Relaxed structures from a DFT study of the aqueous equilibrium [In(C2H8N2)2(H2O)2]³⁺ + C2H8N2 ⇌ [In(C2H8N2)3]³⁺ + 2 H2O; ligand, in any protonation state: ethylenediamine

They can include metastable forms and fragments. Learned potentials proposed many of the starting structures.

A dissolved species (6 C, 24 H, 1 In and 6 N atoms, charge +3, singlet), relaxed in B3LYP-D4 in a continuum of water:
37
pbc="F F F"
In -0.002 -0.004 0.005
N 2.132 0.845 0.057
C 3.023 -0.141 0.71
C 2.327 -0.757 1.918
N 1.053 -1.388 1.503
H 2.461 1.064 -0.886
H 2.136 1.729 0.576
H 3.967 0.328 1.024
H 3.259 -0.922 -0.029
H 2.091 0.024 2.656
H 2.993 -1.491 2.396
H 0.456 -1.568 2.315
H 1.229 -2.298 1.067
N 0.37 -1.351 -1.813
C -0.313 -0.764 -2.989
C -0.118 0.748 -3.007
N -0.624 1.342 -1.748
H 0.04 -2.304 -1.64
H 1.378 -1.424 -1.984
H -1.384 -1.005 -2.91
H 0.067 -1.199 -3.925
H -0.631 1.178 -3.88
H 0.953 0.988 -3.085
H -1.645 1.42 -1.773
H -0.266 2.294 -1.627
N -0.817 1.38 1.645
C -2.027 0.761 2.233
C -2.893 0.158 1.134
N -2.114 -0.835 0.36
H -1.042 2.295 1.242
H -0.109 1.549 2.364
H -1.698 -0.025 2.929
H -2.611 1.5 2.802
H -3.221 0.944 0.438
H -3.789 -0.303 1.577
H -2.576 -1.047 -0.528
H -2.053 -1.72 0.872

A dissolved species (6 C, 26 H, 1 In, 6 N and 1 O atoms, charge +3, singlet), relaxed in B3LYP-D4 in a continuum of water:
40
pbc="F F F"
In 0.381 -0.23 0.001
N 2.108 -1.146 -1.243
C 2.999 -1.897 -0.33
C 2.173 -2.69 0.677
N 1.286 -1.783 1.44
H 2.628 -0.414 -1.732
H 1.734 -1.766 -1.968
H 3.655 -2.581 -0.888
H 3.634 -1.169 0.196
H 2.844 -3.246 1.35
H 1.538 -3.419 0.151
H 1.818 -1.285 2.159
H 0.565 -2.316 1.933
N -0.608 0.85 -1.776
C -1.792 0.088 -2.228
C -1.481 -1.404 -2.233
N -1.058 -1.836 -0.884
H -0.868 1.805 -1.518
H 0.076 0.934 -2.534
H -2.615 0.3 -1.528
H -2.108 0.406 -3.233
H -0.655 -1.613 -2.93
H -2.364 -1.966 -2.573
H -1.874 -1.955 -0.276
H -0.596 -2.748 -0.923
N -0.226 3.34 1.034
C -1.264 2.849 1.981
C -2.003 1.611 1.499
N -1.207 0.359 1.582
H 0.557 2.601 0.861
H -0.64 3.581 0.125
H -1.993 3.658 2.126
H -0.768 2.659 2.943
H -2.352 1.744 0.464
H -2.896 1.51 2.134
H -0.748 0.314 2.498
H -1.861 -0.428 1.58
O 1.544 1.426 0.658
H 2.221 1.663 0.008
H 0.216 4.192 1.397

A dissolved species (6 C, 26 H, 1 In, 6 N and 1 O atoms, charge +3, singlet), relaxed in B3LYP-D4 in a continuum of water:
40
pbc="F F F"
In -0.008 -0.064 0.424
N 1.697 -0.511 -1.03
C 2.543 0.696 -1.174
C 2.755 1.352 0.186
N 1.449 1.687 0.798
H 2.248 -1.295 -0.669
H 1.334 -0.81 -1.939
H 3.516 0.442 -1.619
H 2.025 1.39 -1.852
H 3.38 2.249 0.071
H 3.275 0.657 0.863
H 1.552 1.868 1.799
H 1.072 2.547 0.387
N -1.378 0.459 2.181
C -0.727 0.033 3.441
C -0.09 -1.34 3.264
N 0.877 -1.311 2.144
H -2.274 -0.024 2.059
H -1.591 1.459 2.204
H -1.453 0.003 4.268
H 0.044 0.778 3.689
H -0.863 -2.086 3.023
H 0.399 -1.645 4.201
H 1.763 -0.896 2.447
H 1.097 -2.26 1.83
N -1.315 1.163 -1
C -1.254 1.027 -2.483
C -2.073 -0.133 -3.032
N -1.503 -1.459 -2.73
H -1.075 2.13 -0.762
H -2.288 1.054 -0.694
H -1.646 1.952 -2.934
H -0.2 0.936 -2.784
H -2.163 0.017 -4.121
H -3.092 -0.095 -2.614
H -0.592 -1.561 -3.185
H -2.1 -2.188 -3.128
O -1.212 -1.816 -0.208
H -1.346 -1.734 -1.279
H -0.783 -2.671 -0.04

A dissolved species (6 C, 28 H, 1 In, 6 N and 2 O atoms, charge +3, singlet), relaxed in B3LYP-D4 in a continuum of water:
43
pbc="F F F"
In -0.192 0.121 0.306
N -0.839 2.046 1.425
C -1.906 1.717 2.397
C -1.593 0.401 3.102
N -1.408 -0.682 2.11
H -1.161 2.754 0.76
H -0.032 2.453 1.905
H -2.022 2.517 3.143
H -2.853 1.63 1.843
H -0.658 0.497 3.676
H -2.401 0.159 3.809
H -2.316 -1.028 1.787
H -0.932 -1.483 2.533
N 1.74 0.076 1.648
C 2.749 -0.994 1.475
C 3.609 -0.827 0.234
N 2.83 -0.887 -1.034
H 2.195 0.992 1.568
H 1.398 0.037 2.613
H 3.435 -1.009 2.336
H 2.226 -1.961 1.45
H 4.351 -1.636 0.214
H 4.145 0.133 0.249
H 2.281 0.004 -1.21
H 2.091 -1.621 -0.994
N -0.235 -0.698 -3.056
C -1.662 -0.353 -3.303
C -2.207 0.672 -2.323
N -2.201 0.211 -0.915
H 0.182 -1.158 -3.872
H -0.113 -1.328 -2.211
H -2.241 -1.287 -3.262
H -1.741 0.058 -4.317
H -3.237 0.899 -2.641
H -1.628 1.605 -2.383
H -2.64 -0.715 -0.856
H -2.817 0.827 -0.378
O 0.949 1.049 -1.257
O 0.241 -1.769 -0.615
H 3.442 -1.062 -1.837
H 0.325 0.145 -2.81
H 1.085 1.995 -1.108
H -0.239 -2.5 -0.202

A dissolved species with 12 outer waters (6 C, 48 H, 1 In, 6 N and 12 O atoms, charge +3, singlet), relaxed in B3LYP-D4 in a continuum of water:
73
pbc="F F F"
In 0.326 -0.083 -0.65
N 2.494 0.702 -0.706
C 3.331 -0.123 0.191
C 2.552 -0.489 1.451
N 1.305 -1.191 1.085
H 2.864 0.691 -1.659
H 2.495 1.685 -0.4
H 4.257 0.405 0.467
H 3.612 -1.041 -0.349
H 2.286 0.422 2.009
H 3.18 -1.116 2.103
H 0.687 -1.286 1.898
H 1.532 -2.15 0.79
N 0.684 -1.829 -2.102
C 0.143 -1.46 -3.427
C 0.426 0.011 -3.726
N -0.139 0.863 -2.66
H 0.246 -2.689 -1.744
H 1.689 -2.013 -2.162
H -0.943 -1.633 -3.407
H 0.573 -2.089 -4.221
H 0.003 0.273 -4.708
H 1.512 0.184 -3.768
H -1.163 0.919 -2.762
H 0.241 1.818 -2.697
N -0.358 1.621 0.733
C -1.507 1.122 1.518
C -2.505 0.444 0.585
N -1.855 -0.626 -0.205
H -0.632 2.441 0.185
H 0.4 1.926 1.346
H -1.124 0.406 2.26
H -2.005 1.941 2.059
H -2.912 1.187 -0.113
H -3.341 0.039 1.175
H -2.348 -0.744 -1.094
H -1.901 -1.522 0.3
O 1.956 -4.062 0.442
H 2.63 -4.535 -0.067
H 1.097 -4.222 -0.022
O 0.981 3.596 -2.299
H 1.601 3.617 -1.528
H 1.365 4.189 -2.962
O -0.252 -2.334 3.377
H -0.652 -2.289 4.275
H 0.462 -3.015 3.42
O -0.514 -4.175 -0.691
H -1.067 -3.857 0.068
H -0.894 -5.025 -0.96
O 0.327 4.839 1.336
H -0.053 4.352 2.083
H -0.318 4.724 0.6
O 1.728 -4.241 3.177
H 1.874 -4.226 2.2
H 2.578 -3.981 3.563
O -3.101 0.659 -2.778
H -3.309 1.552 -2.41
H -3.479 0.659 -3.669
O -1.884 -3.101 1.389
H -2.672 -3.536 1.746
H -1.322 -2.852 2.173
O -1.226 4.474 -0.965
H -0.463 4.201 -1.538
H -1.432 5.383 -1.232
O -3.555 3.12 -1.637
H -2.712 3.58 -1.407
H -4.027 3.742 -2.211
O 2.392 3.582 0.053
H 3.197 4.115 0.129
H 1.711 4.039 0.61
O -1.388 -2.212 5.91
H -2.33 -2.446 5.92
H -1.354 -1.328 6.31
